Within r2SCAN, Al1 N5 Sc4 (Immm) is found to have a bulk modulus B of 219 GPa.

Within LC-ωPBE, Be4 K1 Li2 Na1 P4 (C2/m) is found to have a G$_{VRH}$ of 44.86 GPa, an E$_{Hill}$ of 107.3 GPa, a largest normal-mode wavenumber at the simulation cell's Brillouin-zone center of 715.6 cm-1, a formation energy referenced to the P$\bar{3}$m1 phases of NaLiBe$_2$P$_2$ and KLiBe$_2$P$_2$ of 13.67 meV per atom, a VRH Poisson's ratio of 0.196 and an isotropic aggregate V$_P$ of 7.648 km s⁻¹.

V6WO12 (R-3) was studied in PET-OMat-S (machine-learned potential), where its elastic modulus C$_{44}$ equals 83.11 GPa, its VRH Poisson's ratio equals 0.316, its isotropic aggregate V$_P$ equals 7.134 km s⁻¹, its transverse sound velocity v$_t$ of the polycrystalline aggregate equals 3.698 km s⁻¹ and its Debye characteristic temperature from elastic data equals 558.0 K.

Within PBEsol, Ta4 W3 (I4/mmm) is found to have a mass density of 18.15 g/cm^3, a ⟨d$_{NN}$⟩ of 2.771 Å, a lattice constant a of 3.216 Å, a c-axis length of 22.57 Å and an average W-site bond length (8 nearest neighbors) of 2.777 Å.

Within optB88-vdW, Ag1 Au1 Ga2 Te4 (P1) (remark: doubtful: it includes the strain energy of another functional's geometry) is found to have a formation energy referenced to the P1 phases of AuGaTe$_2$ and AgGaTe$_2$ of 10.26 meV per atom.

Fe2 P2 Y1 (I4/mmm) was studied in r2SCAN+rVV10, where its density of electronic states g(E) within roughly 0.2 eV on either side of the Fermi level equals 0.367 states/eV per atom.

Ge2 Sn1 (P$\bar{3}$m1) ((0001) plane strained biaxially by +1%) was studied in LDA, where its density of electronic states g(E) within roughly 0.2 eV on either side of the Fermi level equals 0.046 states/eV per atom, its strain energy E$_s$ equals 2.234 meV per atom and its ⟨σ$_∥$⟩ (tension positive) equals 1.354 GPa.

Within HSE06, Co2 Fe7 (P$\bar{3}$1m) (remark: doubtful: the cells may be in different spin or electronic states, so their differences needn't come from the stated change) is found to have a mean atomic volume of 10 A^3/atom.

Within HISS, B1 Ge2 Mo6 (P$\bar{3}$1m) is found to have a theoretical band gap of 0.0 eV.

Rh5 Ru1 (P4/mmm) was studied in PBEsol, where its density of electronic states g(E) within roughly 0.2 eV on either side of the Fermi level equals 1.165 states/eV per atom, its G$_{VRH}$ equals 183.8 GPa, its E$_{Hill}$ equals 458.9 GPa, its elastic modulus C$_{11}$ equals 576.8 GPa, its elastic modulus C$_{12}$ equals 127.3 GPa and its elastic modulus C$_{13}$ equals 208.5 GPa.

Within LDA, Al2 As1 Sb1 (P3m1) is found to have a transverse sound velocity v$_t$ of the polycrystalline aggregate of 2.934 km s⁻¹ and a Debye characteristic temperature from elastic data of 331.0 K.

Al2 Ga1 In3 P6 (P$\bar{4}$m2) was studied in PET-OMAD-S+D3(BJ) (machine-learned potential), where its elastic modulus C$_{44}$ equals 44.21 GPa, its VRH Poisson's ratio equals 0.311, its Vickers hardness (empirical model) equals 5.071 GPa, its isotropic aggregate V$_P$ equals 5.476 km s⁻¹, its transverse sound velocity v$_t$ of the polycrystalline aggregate equals 2.865 km s⁻¹ and its Debye characteristic temperature from elastic data equals 339.9 K.

LuTaO4 (P2/c) (+0.8% uniaxial strain along [010]) was studied in r2SCAN, where its theoretical E$_g$ (direct) equals 4.970 eV.

Cd1 Cs1 Li1 O2 (P3m1) was studied in MACE-MPA-0 (machine-learned potential) (remark: without LO-TO splitting), where its top zone-centre optical mode equals 459 cm-1.

Ba2 Cu1 Zn1 (P4/mmm) (fixed Ba$_2$AuCu cell) was studied in r2SCAN (remark: doubtful), where its mean Fermi velocity ⟨v$_F$⟩ equals 3.703 10⁵ m/s.

Within HSE06+D3, F2 O6 P2 Ti1 (P$\bar{3}$m1) is found to have a theoretical band gap of 4.1 eV.